Compound	Symmetry	System	Theory	Defect formation energy [eV]
Na1 Se4 Tb3	Pm-3m	neutral Se vacancy defect, Se-rich growth conditions	r²SCAN+rVV10	4.72
lead tellurite	P21/m	neutral O vacancy defect, O-rich growth conditions	r²SCAN+rVV10	2.53
TiMoN2	Pnma	neutral N vacancy, N-rich	r²SCAN	1.75
N1 Zn1 Zr2	Cmcm	neutral N vacancy defect, N-rich growth conditions	r²SCAN	4.16
C6 Nb1 Ta5	C2/m	neutral C vacancy defect, C-rich growth conditions	r²SCAN	0.45
BaLaAuS3	Pnma	neutral S vacancy, S-rich	r²SCAN	2.81
Al2 Bi2 Fe2 O9	Pbam	neutral O vacancy defect, O-rich growth conditions	r²SCAN	3.88
ilmenite-type ZnSnO3	R-3	neutral Zn vacancy, Zn-rich	r²SCAN	7.08
titanium aluminum carbide 312 MAX phase	-	neutral Al vacancy defect, Al-rich growth conditions	r²SCAN	2.89
MgZn2-type BaMg2	-	neutral Mg vacancy defect, Mg-rich growth conditions	r²SCAN+rVV10	0.92
Ag2 La2 Zn15	R-3m	neutral Zn vacancy defect, Zn-rich growth conditions	r²SCAN	1.04
lutetium orthovanadate	Cmcm	neutral vanadium vacancy defect, V-rich growth conditions	r²SCAN	12.95
rubidium aluminum tungstate	P-3m1	neutral Al vacancy defect, Al-rich growth conditions	r²SCAN+U	12.39
ordered Tl3Te1.5S0.5	C2/m	neutral S vacancy defect, S-rich growth conditions	r²SCAN	1.82
Cu2 Rb2 Sn1 Te4	Fmm2	neutral Cu vacancy defect, Cu-rich growth conditions	r²SCAN+rVV10	0.19
Mg3MnTe4	I-42m	neutral Te vacancy, Te-rich	r²SCAN+rVV10	3.92
Ca1 Mn7 O12	Im-3	neutral O vacancy defect, O-rich growth conditions	r²SCAN	3.87
tetragonal perovskite PbVO3	-	neutral vanadium vacancy defect, V-rich growth conditions	r²SCAN+U	5.34
InWO4	P-1	neutral O vacancy, O-rich	r²SCAN	4.49
Cs1 Nd1 S2	P63/mmc	neutral S vacancy defect, S-rich growth conditions	r²SCAN+rVV10	4.98
Cd1 Ge1 I4	C2/m	neutral Ge vacancy defect, Ge-rich growth conditions	r²SCAN+rVV10	1.79
lead metagermanate	R-3	neutral Ge vacancy defect, Ge-rich growth conditions	r²SCAN	8.75
Ti3N2	C2/m	neutral N vacancy, N-rich	r²SCAN	3.95
Cu3 Se2 Ta1 Te2	Cmm2	neutral Cu vacancy defect, Cu-rich growth conditions	r²SCAN+rVV10	0.86